We ran r2SCAN+SOC on valence-band holes in rhombohedral PtLi₈O₆ [R3̄] (remark: The holes are so heavy that they may hop rather than move in bands, which the calculation assumes) and found that its Seebeck coefficient at 300 K (doping 1e+18 per cm³) is 794 μV/K, its Seebeck coefficient at 300 K (doping 1e+19 per cm³) is 596 μV/K, its Seebeck coefficient at 300 K (doping 1e+20 per cm³) is 397 μV/K and its Seebeck coefficient at 300 K (doping 1e+21 per cm³) is 199 μV/K.
We ran HSE06+SOC on holes in SrZnCl4 [I41/a] and found that its Seebeck coefficient at 300 K (doping 1e+18 per cm³) is 683 μV/K, its Seebeck coefficient at 300 K (doping 1e+19 per cm³) is 486 μV/K, its Seebeck coefficient at 300 K (doping 1e+20 per cm³) is 295 μV/K and its Seebeck coefficient at 300 K (doping 1e+21 per cm³) is 130 μV/K.
We ran r2SCAN+SOC on valence-band holes in orthorhombic Sn₂Li₇ [Cmmm] (remark: The undoped crystal's own electrons and holes change the coefficient by 10 μV/K or more up to 10²⁰ per cm³ at 300 K, up to 10²¹ at 600 K and up to 10²¹ at 900 K, and the second set's often at heavier doping and lower temperature too. Those values, of which some even have their sign reversed, hang on the overlap, and on giving electrons and holes the same relaxation time. r2SCAN can close a real gap. HSE06 gives these bands no gap) and found that its Seebeck coefficient at 300 K (doping 1e+18 per cm³) is -7 μV/K, its Seebeck coefficient at 300 K (doping 1e+19 per cm³) is -7 μV/K, its Seebeck coefficient at 300 K (doping 1e+20 per cm³) is -6 μV/K and its Seebeck coefficient at 300 K (doping 1e+21 per cm³) is -1 μV/K.
We ran r2SCAN+SOC on valence-band holes in tetragonal LiCa₂C₃H [P4/mbm] and found that its Seebeck coefficient at 300 K (doping 1e+18 per cm³) is 394 μV/K, its Seebeck coefficient at 300 K (doping 1e+19 per cm³) is 205 μV/K, its Seebeck coefficient at 300 K (doping 1e+20 per cm³) is 67 μV/K and its Seebeck coefficient at 300 K (doping 1e+21 per cm³) is 32 μV/K.
We ran HSE06+SOC on electrons in Mg6SnO8 [Fm-3m] and found that its Seebeck coefficient at 300 K (doping 1e+18 per cm³) is -361 μV/K, its Seebeck coefficient at 300 K (doping 1e+19 per cm³) is -174 μV/K and its Seebeck coefficient at 300 K (doping 1e+20 per cm³) is -50 μV/K.
When valence-band holes in rhombohedral YLiSe₂ [R3̄m] is calculated with HSE06+SOC, the Seebeck coefficient at 300 K (doping 1e+18 per cm³) is 508 μV/K, the Seebeck coefficient at 300 K (doping 1e+19 per cm³) is 312 μV/K, the Seebeck coefficient at 300 K (doping 1e+20 per cm³) is 139 μV/K and the Seebeck coefficient at 300 K (doping 1e+21 per cm³) is 40 μV/K.
We ran r2SCAN+SOC on valence-band holes in trigonal ordered Mg₀.₅Hg₀.₅S [P3m1] (remark: The undoped crystal's own electrons and holes change the coefficient by 10 μV/K or more up to 10¹⁸ per cm³ at 900 K, and the second set's often at heavier doping and lower temperature too. Those values hang on the gap, and on giving electrons and holes the same relaxation time. r2SCAN usually makes a gap too narrow. HSE06 gives these bands a gap of 1.72 eV) and found that its Seebeck coefficient at 300 K (doping 1e+18 per cm³) is 583 μV/K, its Seebeck coefficient at 300 K (doping 1e+19 per cm³) is 387 μV/K, its Seebeck coefficient at 300 K (doping 1e+20 per cm³) is 205 μV/K and its Seebeck coefficient at 300 K (doping 1e+21 per cm³) is 62 μV/K.
When holes in CaP3 [P-1] is calculated with r2SCAN+SOC (remark: The undoped crystal's own electrons and holes change the coefficient by 10 μV/K or more up to 10¹⁹ per cm³ at 300 K, up to 10²⁰ at 600 K and up to 10²⁰ at 900 K, and the second set's often at heavier doping and lower temperature too. Those values, of which some even have their sign reversed, hang on the gap, and on giving electrons and holes the same relaxation time. r2SCAN usually makes a gap too narrow. HSE06 gives these bands a gap of 0.33 eV), the Seebeck coefficient at 300 K (doping 1e+18 per cm³) is 35 μV/K, the Seebeck coefficient at 300 K (doping 1e+19 per cm³) is 151 μV/K, the Seebeck coefficient at 300 K (doping 1e+20 per cm³) is 90 μV/K and the Seebeck coefficient at 300 K (doping 1e+21 per cm³) is 29 μV/K.
When conduction-band electrons in hexagonal ScBa₃Te₅ [P6₃/mcm] is calculated with HSE06+SOC, the Seebeck coefficient at 300 K (doping 1e+18 per cm³) is -1 μV/K, the Seebeck coefficient at 300 K (doping 1e+19 per cm³) is -1 μV/K, the Seebeck coefficient at 300 K (doping 1e+20 per cm³) is 3 μV/K and the Seebeck coefficient at 300 K (doping 1e+21 per cm³) is 7 μV/K.
When conduction-band electrons in monoclinic NbLaSr₂O₆ [P2₁/c] is calculated with HSE06+SOC, the Seebeck coefficient at 300 K (doping 1e+18 per cm³) is -486 μV/K, the Seebeck coefficient at 300 K (doping 1e+19 per cm³) is -292 μV/K, the Seebeck coefficient at 300 K (doping 1e+20 per cm³) is -134 μV/K and the Seebeck coefficient at 300 K (doping 1e+21 per cm³) is -87 μV/K.
We ran HSE06+SOC on valence-band holes in tetragonal BiCa₄SbO [I4mm] and found that its Seebeck coefficient at 300 K (doping 1e+18 per cm³) is 356 μV/K, its Seebeck coefficient at 300 K (doping 1e+19 per cm³) is 184 μV/K and its Seebeck coefficient at 300 K (doping 1e+20 per cm³) is 74 μV/K.
We ran r2SCAN+SOC on conduction-band electrons in hexagonal perovskite MgBa₃Sb₂O₉ and found that its Seebeck coefficient at 300 K (doping 1e+18 per cm³) is -380 μV/K, its Seebeck coefficient at 300 K (doping 1e+19 per cm³) is -192 μV/K and its Seebeck coefficient at 300 K (doping 1e+20 per cm³) is -62 μV/K.